formula; system; method; remark; result
monocation [Zn(CHN4)(H2O)5]⁺ in water solution; "octahedral, singlet, ligand bound by 1 ring N; ligand, in any protonation state: tetrazolate"; B3LYP-D4/C-PCM with no outer waters; -; "Zn–N(ring) distance 2.064 Å; shortest Zn–OH2 bond length 2.135 Å; maximum Zn–O(water) bond length 2.179 Å"
a-In-Zn-O (cation ratio In:Zn = 1:3); "O atom (bonded to 1 In and 3 Zn; 2.72 Å from the defect) at an O vacancy (charge +2; the missing O was bonded to 4 Zn; nearest metals Zn at 2.4 Å, Zn at 2.5 Å, Zn at 2.5 Å, Zn at 2.6 Å and Zn at 2.8 Å)"; DFT (r2SCAN); "such values missed their lab check; a learned potential made the glass"; "NQCC C_Q for ¹⁷O 1.43 MHz; electric field gradient asymmetry parameter 0.42"